DFT results

HgZrI2 [R3m] by r²SCAN + spin-orbit coupling → r²SCAN energy gap with spin-orbit interaction 0.54 eV
CaLa2S4 [Pnma] by r²SCAN + spin-orbit coupling → r²SCAN energy gap with spin-orbit interaction 2.15 eV; vs lab value: CaLa2S4 (Th3P4 type, I-43d): band gap 2.7 eV (powder)
CH3N5OZn [Pbcm] by r²SCAN + spin-orbit coupling → r²SCAN energy gap with spin-orbit interaction 3.82 eV
CsAgGa2Br8 [P-3] by r²SCAN + spin-orbit coupling → r²SCAN energy gap with spin-orbit interaction 2.93 eV
ordered Mg0.5Zn0.5Te [Pmn21] by r²SCAN + spin-orbit coupling → r²SCAN energy gap with spin-orbit interaction 2.11 eV
RbPaOSe2 [P21/m] by r²SCAN + spin-orbit coupling → r²SCAN energy gap with spin-orbit interaction 2.07 eV
C10H11NO2S [P-1] by r²SCAN + spin-orbit coupling → r²SCAN energy gap with spin-orbit interaction 2.70 eV
Li6SnI8 [Fm-3m] by r²SCAN + spin-orbit coupling → r²SCAN energy gap with spin-orbit interaction 2.64 eV
K2Cu2SeS [Amm2] by r²SCAN + spin-orbit coupling → r²SCAN energy gap with spin-orbit interaction 1.68 eV
K5AlW6O22 [C2] by r²SCAN + spin-orbit coupling → r²SCAN energy gap with spin-orbit interaction 4.04 eV
Ba2ScAlS5 [Cmc21] by r²SCAN + spin-orbit coupling → r²SCAN energy gap with spin-orbit interaction 2.25 eV
(NF4)(BF4) [Pbcm] by r²SCAN + spin-orbit coupling → r²SCAN energy gap with spin-orbit interaction 4.91 eV
C5H7N9 [Pc] by r²SCAN + spin-orbit coupling → r²SCAN energy gap with spin-orbit interaction 3.63 eV
C9H3Cl3N4O5 [P21] by r²SCAN + spin-orbit coupling → r²SCAN energy gap with spin-orbit interaction 2.82 eV
Ca3BN3 [P4/mmm] by r²SCAN + spin-orbit coupling → r²SCAN energy gap with spin-orbit interaction 0.87 eV
C13H14MnNO3 [C2] by r²SCAN + spin-orbit coupling → r²SCAN energy gap with spin-orbit interaction 3.61 eV